First-principles data

With r2SCAN + spin-orbit coupling, we obtain for electrons in ZrOF2 in Pca21 a Seebeck coefficient S at T = 300 K and doping concentration 1e+18 cm⁻³ of -768 uV/K, a Seebeck coefficient S at T = 300 K and doping concentration 1e+19 cm⁻³ of -569 uV/K, a Seebeck coefficient S at T = 300 K and doping concentration 1e+20 cm⁻³ of -372 uV/K and a Seebeck coefficient S at T = 300 K and doping concentration 1e+21 cm⁻³ of -178 uV/K.

With r²SCAN, we obtain for Ga4As3N in P-43m a specific heat capacity at 300 K of 0.349 J/(g K).

With r²SCAN, we obtain for FeSi4As4 in P1 a square of the largest thickness-shear coupling factor k of 0.3 %, a highest e31,f under substrate clamping of 0.25 C/m2 and a maximum harvesting FOM (e31,f)²/(ε_0ε_r) of 0.33 GPa.

Calculations on holes in Mg3(AsO4)2 in P21/c with HSE06 + spin-orbit coupling (remark: The holes are so heavy that they may hop rather than move in bands, which the calculation assumes) yield a Seebeck coefficient S at T = 600 K and doping concentration 1e+18 cm⁻³ of 865 uV/K, a Seebeck coefficient S at T = 600 K and doping concentration 1e+19 cm⁻³ of 667 uV/K, a Seebeck coefficient S at T = 600 K and doping concentration 1e+20 cm⁻³ of 468 uV/K and a Seebeck coefficient S at T = 600 K and doping concentration 1e+21 cm⁻³ of 268 uV/K.